Simulation summary

[r2SCAN+U] lithium vanadium oxide (Li5V3O8) [P2/m, No. 10]: atomic volume = 9 Å^3/atom